Calculated properties

## amorphous indium-zinc oxide (5:1 In:Zn), O atom (neighbours In at 2.12 Å (which has 4 O), In at 2.14 Å (5 O), In at 2.29 Å (6 O), In at 2.36 Å (6 O); 2.42 Å from the defect) at an O vacancy holding two H (charge 0; as two H on metals; the missing O was bonded to 3 In; nearest metals In at 2.0 Å, In at 2.1 Å, In at 2.3 Å, In at 2.8 Å and In at 3.3 Å)
r²SCAN results
remark: such values missed their lab check; a learned potential made the glass
¹⁷O C_Q: 1.98 MHz
EFG asymmetry parameter η: 0.60

## reduced-density amorphous InGaZnO4 (ρ = 5.24 g cm⁻³), O atom (bonded to 1 In, 1 Ga and 1 Zn; 3.58 Å from the defect) at interstitial H (charge -1; as a hydroxyl; nearest metals Ga at 2.4 Å, Zn at 2.8 Å, In at 2.9 Å, Ga at 3.0 Å and Ga at 3.2 Å)
r²SCAN results
remark: such values missed their lab check; a learned potential made the glass; it may ionize in a larger cell; metals trap two of the electrons, and in HSE06 such forms are almost never as stable as charge +1; includes a lasting rearrangement of the glass
¹⁷O C_Q: 4.93 MHz
EFG asymmetry parameter η: 0.51

## amorphous indium-zinc oxide (1:1 In:Zn), O atom (bonded to 3 In and 1 Zn; to 1 In and 3 Zn without the defect; 1.48 Å from the defect) at interstitial H (charge -1; as a hydroxyl; nearest metals Zn at 2.0 Å, In at 2.4 Å, In at 2.7 Å, In at 2.7 Å and In at 3.0 Å)
LAK on r2SCAN geometries results
remark: such values missed their lab check; a learned potential made the glass; metals trap two of the electrons, and in HSE06 such forms are almost never as stable as charge +1
¹⁷O C_Q: 3.13 MHz

## amorphous In-Ga-Zn-O (In:Ga:Zn = 4:2:3), O atom (bonded to 2 In and 2 Zn at 1.94 to 2.21 Å), melt-quench model no. 5, without defects
HSE06 on r2SCAN geometries results
remark: such values missed their lab check; a learned potential made the glass
¹⁷O C_Q: -2.64 MHz

## amorphous In-Ga-Zn-O (In:Ga:Zn = 1:3:6), O atom (bonded to 2 Ga and 1 Zn; to 2 Ga and 2 Zn without the defect; 2.81 Å from the defect) at an O vacancy holding two H (charge +2; as one H on metal and a hydroxyl; the missing O was bonded to 1 In, 1 Ga and 1 Zn; nearest metals Ga at 2.1 Å, Zn at 2.5 Å, In at 2.7 Å, Zn at 3.3 Å and Ga at 3.5 Å)
HSE06 on r2SCAN geometries results
remark: such values missed their lab check; a learned potential made the glass
¹⁷O C_Q: 3.78 MHz

## amorphous In-Ga-Zn oxide (In:Ga:Zn = 1:1:2), O atom (bonded to 1 In, 1 Ga and 1 Zn; 3.00 Å from the defect) at an O vacancy holding one H (charge -1; as H on metal; the missing O was bonded to 1 In, 1 Ga and 2 Zn; nearest metals Zn at 1.9 Å, Zn at 1.9 Å, In at 2.5 Å, Ga at 2.9 Å and In at 3.4 Å)
r²SCAN results
remark: such values missed their lab check; a learned potential made the glass; it may ionize in a larger cell; metals trap two of the electrons, and in HSE06 such forms are almost never as stable as charge +1; includes a lasting rearrangement of the glass
¹⁷O C_Q: 3.91 MHz
EFG asymmetry parameter η: 0.29

## amorphous In-Ga-Zn-O (In:Ga:Zn = 1:1:4), O atom (of a hydroxyl; neighbours Zn at 2.02 Å (which has 4 O), Zn at 2.14 Å (3 O), In at 2.16 Å (5 O); H at 0.984 Å; 0.98 Å from the defect) at interstitial H (charge -1; as a hydroxyl; nearest metals Ga at 2.5 Å, Zn at 2.6 Å, Zn at 2.6 Å, In at 2.6 Å and Zn at 2.7 Å)
HSE06 on r2SCAN geometries results
remark: such values missed their lab check; a learned potential made the glass; it may ionize in a larger cell; metals trap two of the electrons, and in HSE06 such forms are almost never as stable as charge +1
¹⁷O C_Q: -5.58 MHz
EFG asymmetry parameter η: 0.62

## amorphous In-Ga-Zn-O (In:Ga:Zn = 5:1:6), O atom (bonded to 2 In and 1 Zn; 3.16 Å from the defect) at an O vacancy (charge +2; the missing O was bonded to 1 In, 1 Ga and 2 Zn; nearest metals Zn at 2.0 Å, Ga at 2.1 Å, In at 2.3 Å, Zn at 2.8 Å and Zn at 3.0 Å)
LAK on r2SCAN geometries results
remark: such values missed their lab check; a learned potential made the glass
¹⁷O C_Q: 4.86 MHz

## amorphous In-Ga-Zn-O (In:Ga:Zn = 3:1:2), O atom (bonded to 2 In and 2 Zn; to 2 In and 1 Zn without the defect; 3.58 Å from the defect) at interstitial H (charge -1; as a hydroxyl; nearest metals In at 2.4 Å, In at 2.5 Å, Ga at 2.6 Å, Zn at 2.7 Å and Zn at 2.8 Å)
r²SCAN results
remark: such values missed their lab check; a learned potential made the glass; metals trap two of the electrons, and in HSE06 such forms are almost never as stable as charge +1; the sign means little, as η is near 1
¹⁷O C_Q: 3.74 MHz
EFG asymmetry parameter η: 0.93

## amorphous form of In2O3, O atom (bonded to 4 In at 2.15 to 2.41 Å), melt-quench model no. 2, without defects
LAK on r2SCAN geometries results
remark: such values missed their lab check; a learned potential made the glass
¹⁷O C_Q: -1.82 MHz

## amorphous In-Ga-Zn-O (In:Ga:Zn = 1:3:2), O atom (bonded to 1 In, 1 Ga and 1 Zn at 1.85 to 2.17 Å), melt-quench model no. 7, without defects
HSE06 on r2SCAN geometries results
remark: such values missed their lab check; a learned potential made the glass
¹⁷O C_Q: 3.52 MHz

## amorphous In-Zn oxide (In:Zn = 2:1), O atom (bonded to 1 In and 2 Zn; 2.63 Å from the defect) at an O vacancy holding two H (charge 0; as two H on metals; the missing O was bonded to 2 In and 2 Zn; nearest metals In at 2.1 Å, Zn at 2.2 Å, Zn at 2.3 Å, In at 2.3 Å and Zn at 3.3 Å)
HSE06 on r2SCAN geometries results
remark: such values missed their lab check; a learned potential made the glass
¹⁷O C_Q: 4.15 MHz

## amorphous indium-zinc oxide (1:5 In:Zn), O atom (bonded to 4 Zn at 1.94 to 2.15 Å), melt-quench model no. 1, without defects
r2SCAN with semicore states results
remark: such values missed their lab check; a learned potential made the glass
¹⁷O C_Q: 1.54 MHz

## amorphous indium-zinc oxide (1:2 In:Zn), O atom (bonded to 2 In and 2 Zn; 3.05 Å from the defect) at interstitial H (charge -1; as H on metal; nearest metals Zn at 1.6 Å, Zn at 1.8 Å, Zn at 2.3 Å, Zn at 3.1 Å and In at 3.3 Å)
HSE06 on r2SCAN geometries results
remark: such values missed their lab check; a learned potential made the glass; usually not the lowest form at this charge; includes a lasting rearrangement of the glass
¹⁷O C_Q: 2.67 MHz

## amorphous In-Ga-Zn-O (In:Ga:Zn = 1:2:1), O atom (bonded to 2 In and 1 Ga; 3.29 Å from the defect) at interstitial H (charge -1; as H on metal; nearest metals Zn at 1.6 Å, Ga at 1.8 Å, In at 3.1 Å, Ga at 3.2 Å and Ga at 3.2 Å)
HSE06 on r2SCAN geometries results
remark: such values missed their lab check; a learned potential made the glass; usually not the lowest form at this charge
¹⁷O C_Q: 5.50 MHz

## amorphous indium-gallium oxide (1:1 In:Ga), O atom (bonded to 2 In and 1 Ga; to 3 In and 1 Ga without the defect; 2.84 Å from the defect) at an O vacancy (charge +2; the missing O was bonded to 1 In and 2 Ga; nearest metals In at 2.1 Å, Ga at 2.2 Å, Ga at 2.3 Å, Ga at 2.7 Å and Ga at 3.2 Å)
LAK on r2SCAN geometries results
remark: such values missed their lab check; a learned potential made the glass; includes a lasting rearrangement of the glass
¹⁷O C_Q: 3.55 MHz

## amorphous In-Ga-Zn-O (In:Ga:Zn = 2:2:1), O atom (bonded to 1 In, 1 Ga and 2 Zn at 1.88 to 2.24 Å), melt-quench model no. 5, without defects
HSE06 on r2SCAN geometries results
remark: such values missed their lab check; a learned potential made the glass
¹⁷O C_Q: 4.21 MHz

## amorphous In-Ga oxide (In:Ga = 3:1), O atom (bonded to 4 In at 2.08 to 2.54 Å), defect-free, quenched sample 4
HSE06 on r2SCAN geometries results
remark: such values missed their lab check; a learned potential made the glass
¹⁷O C_Q: -2.18 MHz

## amorphous In-Ga-Zn-O (In:Ga:Zn = 2:1:2), O atom (bonded to 3 In and 1 Ga; 3.28 Å from the defect) at an O vacancy holding one H (charge +1; as H on metal; the missing O was bonded to 1 In, 1 Ga and 2 Zn; nearest metals Zn at 2.0 Å, Zn at 2.0 Å, Ga at 2.2 Å, In at 2.9 Å and Zn at 3.1 Å)
LAK on r2SCAN geometries results
remark: such values missed their lab check; a learned potential made the glass; includes a lasting rearrangement of the glass
¹⁷O C_Q: 2.94 MHz

## amorphous In-Ga-Zn oxide (In:Ga:Zn = 4:1:1), O atom (bonded to 2 In, 1 Ga and 1 Zn; 3.59 Å from the defect) at interstitial H (charge +1; as a hydroxyl; nearest metals Ga at 2.4 Å, In at 2.6 Å, In at 2.6 Å, In at 2.9 Å and Ga at 3.2 Å)
r²SCAN results
remark: such values missed their lab check; a learned potential made the glass
¹⁷O C_Q: 1.87 MHz
EFG asymmetry parameter η: 0.06

## amorphous In-Ga-Zn oxide (In:Ga:Zn = 5:1:3), O atom (bonded to 2 In and 2 Zn at 1.94 to 2.14 Å), defect-free, quenched sample 3
HSE06 on r2SCAN geometries results
remark: such values missed their lab check; a learned potential made the glass
¹⁷O C_Q: 2.35 MHz

## amorphous gallium-zinc oxide (1:1 Ga:Zn), O atom (neighbours Ga at 1.82 Å (which has 4 O), Zn at 1.97 Å (3 O), Zn at 1.98 Å (4 O); 2.76 Å from the defect) at interstitial H (charge -1; as H on metal; nearest metals Zn at 1.7 Å, Zn at 1.9 Å, Ga at 2.4 Å, Ga at 3.2 Å and Zn at 3.3 Å)
HSE06 on r2SCAN geometries results
remark: such values missed their lab check; a learned potential made the glass; usually not the lowest form at this charge
¹⁷O C_Q: 4.04 MHz
EFG asymmetry parameter η: 0.46

## amorphous indium-zinc oxide (1:3 In:Zn), O atom (bonded to 4 Zn; 2.92 Å from the defect) at interstitial H (charge -1; as H on metal; nearest metals Zn at 1.7 Å, Zn at 1.7 Å, Zn at 2.5 Å, Zn at 2.7 Å and Zn at 2.8 Å)
LAK on r2SCAN geometries results
remark: such values missed their lab check; a learned potential made the glass; usually not the lowest form at this charge
¹⁷O C_Q: 3.01 MHz

## amorphous gallium-zinc oxide (5:1 Ga:Zn), O atom (bonded to 2 Ga and 1 Zn; 3.10 Å from the defect) at an O vacancy (charge +2; the missing O was bonded to 1 Ga and 2 Zn; nearest metals Ga at 2.3 Å, Zn at 2.9 Å, Ga at 2.9 Å, Zn at 2.9 Å and Ga at 3.3 Å)
LAK on r2SCAN geometries results
remark: such values missed their lab check; a learned potential made the glass
¹⁷O C_Q: 6.30 MHz